Within PET-MAD, in a cluster expansion on structures that the potential relaxed and DFT didn't, In<sub>3</sub>Pt<sub>2</sub>RuLa<sub>3</sub> (space group P-62m) (pair: Pt Ru) (remark: not scaled to DFT) is found to have an energy of ordering from an MLFF-trained cluster expansion scaled to density functional theory of 22 meV per atom.